## C10H12N2O8S2 [P-1], -2% biaxial strain in the (001) plane
PET-OMat-S+D3(BJ) (machine-learned potential) results
strain energy E$_{s}$: 0.411 meV/atom
⟨σ$_{∥}$⟩ (tension positive): -0.284 GPa

## InAl$_{3}$P$_{3}$Sb [#25], ε = +2% along [001], all other strain components zero
MACE-MPA-0 (machine-learned potential) results
strain energy E$_{s}$: 3.078 meV/atom
tension-positive uniaxial stress: 2.027 GPa

## VSnS$_{3}$Se [#46], under biaxial strain of +1% in the (001) plane
PET-OMat-S (machine-learned potential) results
strain energy E$_{s}$: 0.701 meV/atom
⟨σ$_{∥}$⟩ (tension positive): 0.469 GPa

## α-dimagnesium tricarbide, (001)-plane biaxial strain: +2%, cell clamped out of plane
r2SCAN meta-GGA results
strain energy E$_{s}$: 7.612 meV/atom
⟨σ$_{∥}$⟩ (tension positive): 4.811 GPa

## BaMoF$_{6}$ [#148], +1.12% shear, axes [11-20] and [0001]
PET-OMat-S (machine-learned potential) results
strain energy E$_{s}$: 0.043 meV/atom
shearing stress: 0.371 GPa

## Ag2GeS3 [Cmc21], -1.2% uniaxial strain along [010]
SOGGA results
strain energy E$_{s}$: 0.459 meV/atom
tension-positive uniaxial stress: -0.543 GPa

## W2Mo2S5Te3 [P3m1], -2.4% uniaxial strain along [11-20]
PET-OMat-S+D3(BJ) (machine-learned potential) results
strain energy E$_{s}$: 6.357 meV/atom
tension-positive uniaxial stress: -4.393 GPa

## wurtzite ZnO [P63mc], +1.2% biaxial strain in the (10-10) plane
Tersoff (force field) results
strain energy E$_{s}$: 2.324 meV/atom
⟨σ$_{∥}$⟩ (tension positive): 2.690 GPa

## ScAlCl$_{6}$, isolated sheet, strained +3% along both in-plane axes
r2SCAN meta-GGA results
strain energy E$_{s}$: 8.704 meV/atom
average in-plane stress (tensile positive): 1.220 N/m

## Al$_2$GaInP$_2$SbAs [No. 8], -3% biaxial strain in the (010) plane, other dimensions held
PET-OMat-S+D3(BJ) (machine-learned potential) results
strain energy E$_{s}$: 22.34 meV/atom
⟨σ$_{∥}$⟩ (tension positive): -5.224 GPa

## Y$_{3}$TaO$_{7}$ [#63], +4.5% shear, axes [001] and [100]
PET-OMAD-S (machine-learned potential) results
strain energy E$_{s}$: 7.732 meV/atom
shearing stress: 4.249 GPa

## tetragonal silver gallium disulfide, +2% [100] uniaxial strain
MACE-MPA-0+D3(BJ) (machine-learned potential) results
strain energy E$_{s}$: 0.729 meV/atom
tension-positive uniaxial stress: 0.560 GPa

## In2S3 [R-3c], -0.5% uniaxial strain along [11-20]
PET-OMAD-S (machine-learned potential) results
strain energy E$_{s}$: 0.123 meV/atom
tension-positive uniaxial stress: -0.367 GPa

## InGa$_{2}$TeSe$_{2}$ [#156], under biaxial strain of -2% in the (0001) plane
rev-vdW-DF2 results
strain energy E$_{s}$: 6.317 meV/atom
⟨σ$_{∥}$⟩ (tension positive): -1.794 GPa

## Ca$_{2}$Ir$_{2}$Al [#71], +0.75% [001] uniaxial strain
MACE-MPA-0 (machine-learned potential) results
strain energy E$_{s}$: 0.411 meV/atom
tension-positive uniaxial stress: 0.833 GPa

## Sn$_{2}$Sb$_{2}$Te$_{3}$S$_{2}$ [#8], (100)-plane biaxial strain: -4.5%, cell clamped out of plane
DFT-LDA results
strain energy E$_{s}$: 49.45 meV/atom
⟨σ$_{∥}$⟩ (tension positive): -6.416 GPa

## SiO$_{2}$ (silicon(IV) oxide) [#141], -1% [100] uniaxial strain
BKS (force field) results
strain energy E$_{s}$: 0.809 meV/atom
tension-positive uniaxial stress: -1.265 GPa

## Zn2SnGeN4 [Pmn21], +0.75% biaxial strain in the (010) plane
PET-MAD-S 1.6 (machine-learned potential) results
strain energy E$_{s}$: 1.430 meV/atom
⟨σ$_{∥}$⟩ (tension positive): 2.425 GPa

## TlSe-type thallium indium telluride, under biaxial strain of -1% in the (100) plane
r2SCAN meta-GGA results
strain energy E$_{s}$: 1.074 meV/atom
⟨σ$_{∥}$⟩ (tension positive): -0.499 GPa

## Ge$_{3}$Sn$_{2}$SeTe$_{4}$ [#44], under biaxial strain of +3% in the (001) plane
r2SCAN meta-GGA results
strain energy E$_{s}$: 14.38 meV/atom
⟨σ$_{∥}$⟩ (tension positive): 2.587 GPa

## La$_{2}$SnBr$_{2}$ [#166], under biaxial strain of -1% in the (0001) plane
r²SCAN+D3(BJ) results
strain energy E$_{s}$: 1.504 meV/atom
⟨σ$_{∥}$⟩ (tension positive): -0.675 GPa

## Sn3Si2 [R3m], +1.6% uniaxial strain along [11-20], other dimensions held
N12 results
strain energy E$_{s}$: 2.089 meV/atom
tension-positive uniaxial stress: 1.601 GPa

## La2RhIn8 [P4/mmm], +0.75% shear strain between [001] and [110]
PET-OMat-S (machine-learned potential) results
strain energy E$_{s}$: 0.142 meV/atom
shearing stress: 0.238 GPa

## stannite-type copper cadmium tin sulphide, ε = +1% along [110], all other strain components zero
r2SCAN meta-GGA results
strain energy E$_{s}$: 0.643 meV/atom
tension-positive uniaxial stress: 1.156 GPa